Calculated properties

Task: estimate the binary-encounter-Bethe (BEB) theory on G0W0 levels//ωB97X-D3(BJ) result for gaseous WF6(NHMe2) (name: (dimethylamine)hexafluorotungsten) (remark: not checked against measurements).
Answer: k_ion (Maxwellian electrons, kBT = 2 eV) 8.2e-17 m³/s, k_ion (Maxwellian electrons, kBT = 3 eV) 1.2e-15 m³/s, k_ion (Maxwellian electrons, kBT = 5 eV) 1.2e-14 m³/s and k_ion (Maxwellian electrons, kBT = 10 eV) 9e-14 m³/s

Task: estimate the binary-encounter-Bethe (BEB) theory on G0W0 levels//ωB97X-D3(BJ) result for gaseous CBrI3 (name: bromotriiodomethane) (remark: not checked against measurements).
Answer: k_ion (Maxwellian electrons, kBT = 2 eV) 1.2e-15 m³/s, k_ion (Maxwellian electrons, kBT = 3 eV) 8.7e-15 m³/s, k_ion (Maxwellian electrons, kBT = 5 eV) 4.8e-14 m³/s and k_ion (Maxwellian electrons, kBT = 10 eV) 2e-13 m³/s